Computed values

compound  system  theory  remark  ΔP_min, lowest principal value of the transition-state elastic dipole tensor less the orientational average of the ground-state one (P > 0 for expansion) [eV]  middle eigenvalue of ΔP = P_saddle − ⟨P_ground state⟩, with ⟨ ⟩ the average over orientations (positive for lattice expansion) [eV]  maximum eigenvalue of the elastic dipole difference P_saddle − ⟨Pgs⟩, with ⟨ ⟩ the average over orientations (positive = expansive) [eV]
B1 zirconium nitride  O interstitial migration, path: the lowest for long-range travel  RPBE  not checked against measurements  -16.9  11.8  20.4